When In$_2$AlBP$_4$ in I$\bar{4}$2m, no. 121 is calculated with DFT-r2SCAN, the mass density is 4.008 g/cm3, the average nearest-neighbor distance ⟨d$_{NN}$⟩ is 2.206 Å, the unit cell dimension a is 5.424 Å, the unit-cell edge length c is 11.02 Å and the In–neighbour distance averaged over the 4 closest atoms is 2.518 Å. When ZrReSeTe$_3$ in P3m1, no. 156 is calculated with r2SCAN+rVV10, the mass density is 7.593 g/cm3, the average nearest-neighbor distance ⟨d$_{NN}$⟩ is 2.730 Å, the unit cell dimension a is 3.720 Å, the unit-cell edge length c is 13.49 Å and the mean distance between the rhenium site and the 6 closest atoms is 2.705 Å. We ran DFT-HSE06 on Al$_2$ZnGeN$_4$ in I$\bar{4}$, no. 82 and found that its mass density is 4.754 g/cm3, its average nearest-neighbor distance ⟨d$_{NN}$⟩ is 1.895 Å, its unit cell dimension a is 4.418 Å, its unit-cell edge length c is 8.877 Å and its mean distance between the aluminum site and the 4 closest atoms is 1.888 Å. We ran DFT-r2SCAN on AgScS$_2$ in P$\bar{4}$m2, no. 115 and found that its mass density is 3.736 g/cm3, its average nearest-neighbor distance ⟨d$_{NN}$⟩ is 2.479 Å, its unit cell dimension a is 4.116 Å, its unit-cell edge length c is 5.691 Å and its mean distance between the scandium site and the 4 closest atoms is 2.455 Å. We ran DFT-r2SCAN on Zn$_2$SeTe in R$\bar{3}$m, no. 166 and found that its mass density is 6.634 g/cm3, its average nearest-neighbor distance ⟨d$_{NN}$⟩ is 2.728 Å, its unit cell dimension a is 3.879 Å, its unit-cell edge length c is 19.44 Å and its mean distance between the zinc site and the 6 closest atoms is 2.766 Å. We ran DFT-r2SCAN on Cu$_6$Al$_2$B in Fm$\bar{3}$m, no. 225 and found that its mass density is 6.943 g/cm3, its average nearest-neighbor distance ⟨d$_{NN}$⟩ is 2.119 Å, its unit cell dimension a is 7.529 Å and its average Cu-site bond length (first coordination sphere) is 1.964 Å. We ran DFT-r2SCAN on Al4NSb3 in I-42m and found that its mass density is 4.416 g/cm3, its average nearest-neighbor distance ⟨d$_{NN}$⟩ is 2.224 Å, its unit cell dimension a is 5.744 Å, its unit-cell edge length c is 11.10 Å and its mean distance between the nitrogen site and the 4 closest atoms is 1.955 Å. When Mo$_4$VRu in P4/mmm, no. 123 is calculated with DFT-r2SCAN, the mass density is 9.923 g/cm3, the average nearest-neighbor distance ⟨d$_{NN}$⟩ is 2.674 Å, the unit cell dimension a is 3.097 Å, the unit-cell edge length c is 9.351 Å and the mean distance between the molybdenum site and the 14 closest atoms is 2.864 Å.